First-principles data

formula	system	method	energy of substitution [eV]
ε-InSe	chlorine-for-selenium substitution (site 1 of 2), site fraction 1/16	r2SCAN+D3(BJ)	0.53